Calculated properties

formula, experiment, theory, polycrystalline longitudinal elastic wave velocity v_l [km/s], transverse acoustic velocity v_T in polycrystalline form [km/s], θ_D from the mean sound velocity [K]
GaP, "longitudinal speed of sound = 6.3 km/s, transverse speed of sound = 3.75 km/s, Debye temperature = 436 K (calorimetric, low-temperature limit)", DFT (r2SCAN), 6.376, 3.713, 447.7